Simulation summary

Within vdW-DF-cx, SrMg2N2 in P-3m1 is found to have a calculated band-gap energy of 1.83 eV.
Ca$_2$IrPt$_3$ in R$\bar{3}$m, no. 166 was studied in DFT (r2SCAN), where its volumetric mass density equals 12.91 g/cc, its average distance from each atom to its closest neighbor equals 2.837 Å, its lattice constant a equals 5.391 Å, its lattice constant c equals 13.15 Å and its mean Ir-site bond distance (CN = 6) equals 2.688 Å.
HfSSe in P3m1, no. 156 (ε$_{biax}$ = -4.5% in the (0001) plane) was studied in HSE12s, where its calculated minimum direct band gap equals 1.889 eV.
LaRu$_2$Si$_2$N in I4/mmm, no. 139 (under uniaxial strain of +3% in the [110] direction, other dimensions fixed) was studied in DFT (r2SCAN) (remark: without LO-TO splitting), where its top zone-centre optical mode equals 933 1/cm.